With PET-OMat-S+D3(BJ) (machine-learned potential), we obtain for MgHg3TeSe3 in Cm a cell volume per atom of 30.0 Å³ per atom.